First-principles data

formula	case	method	remark	result
perovskite CaTiO<sub>3</sub> with 4 Ca replaced by Pb in a supercell of 8 formula units	one stress-free SQS supercell, P42mc symmetry, a<sub>pc</sub> ≤ b<sub>pc</sub> ≤ c<sub>pc</sub>	r2SCAN+rVV10	not checked against measurements; functionals give different forms of the perovskite cell; one mode may be slightly unstable	lattice parameter along the a axis 3.815 Å; lattice parameter b 3.815 Å; c-axis lattice constant 4.169 Å; cell volume divided by the number of formula units 60.68 Å³
AlN (wurtzite), B content 4.17% and Lu content 4.17% of cation sites	zero stress, single Al<sub>44</sub>B<sub>2</sub>Lu<sub>2</sub>N<sub>48</sub> SQS, homogeneous polarization switching via the nonpolar h-BN-like phase	r2SCAN+rVV10	not checked against measurements	energy barrier to polarisation reversal, ΔE<sub>b</sub> 252.7 meV per formula unit; energy of the switched state referenced to the as-built state, dopants staying on the same sites -4.0 meV per formula unit; ½ΔP on switching, c-axis component 134.6 μC cm⁻²
Si-Si bond-breaking attack of HF<sub>2</sub>⁻(aq) on the SiH(SiH<sub>3</sub>)<sub>2</sub>-SiH<sub>3</sub> cluster model of silicon	+1 explicit H2O, [etchant] = 1 M, associative route	LC-ωPBE-D3(BJ)/SMD//B3LYP-D4	this method missed its lab check; in ωB97M-V/SMD it lies below a neighboring minimum, so is no barrier from that side; with so few waters the separated reactants lie too high, so the etchant seems too reactive	Gibbs free energy of TS3 (H transfer) relative to the separated reactants at 25 °C 114.1 kJ/mol
the reaction NbBr5* + Si* → NbBr4* + SiBr* on Si-terminated NbSi2(10-12) precovered with 13.7 Si per nm²	1.53 nm² cell	optB88-vdW//rev-vdW-DF2	the same calculation in rev-vdW-DF2 missed its lab check on clean surfaces' barriers; the surface itself rearranges; the layer has a lower arrangement that the search missed	ΔE‡ from the separately adsorbed reactants 0.64 eV